Mn2CoGa [F-43m], +2.4% biaxial strain in (111), no Poisson relaxation / r2SCAN meta-GGA / softest optical mode frequency at q = 0 (negative if unstable) 140.5 1/cm
Mn4InAl [Cmmm] / PET-OMat-S (machine-learned potential) / softest optical mode frequency at q = 0 (negative if unstable) 148.2 1/cm
AuBiTe2 [R-3m], with the lattice vectors of InBiTe2 / PET-MAD-S 1.6 (machine-learned potential) / softest optical mode frequency at q = 0 (negative if unstable) -46.10 1/cm
Cs2CaH4 [I4/mmm] / DFT (PBEsol) / softest optical mode frequency at q = 0 (negative if unstable) 50.31 1/cm / one-third of the trace of the high-frequency dielectric tensor 3.423 / mean long-wavelength refractive index 1.850 / optical anisotropy Δn (n_e − n_o) -0.019